First-principles data

r²SCAN+rVV10 predicts that Pt_2 on TiN(111) whose next N layer is fully replaced by O (lowest-energy non-flat-lying structure) (remark: the heaped form may be barely stable, or a saddle; an idealized termination) has a closest Pt···Pt contact within the cluster of 2.35 Å, a minimum distance to surface O atoms of 1.99 Å, a net Bader charge of the cluster of -0.09 e, a Hirshfeld-partitioned net spin moment on the supported cluster of 1.1 μ_B and a metal–support adhesion energy of the whole cluster, with the free cluster held in its adsorbed shape (positive if bound) of 1.46 eV.
r²SCAN+rVV10 gives adsorbed Pt cluster of size n = 2 on Si(111) whose top Si atoms each carry one H (most stable structure found, including reactions with the surface) (remark: it reacts with the surface, and a lower structure may well be missing) a closest Pt···Pt contact within the cluster of 2.83 Å, a minimum distance to surface H atoms of 1.58 Å, a Hirshfeld-partitioned net spin moment on the supported cluster of 0.0 μ_B and a metal–support adhesion energy of the whole cluster, with the free cluster held in its adsorbed shape (positive if bound) of 7.62 eV.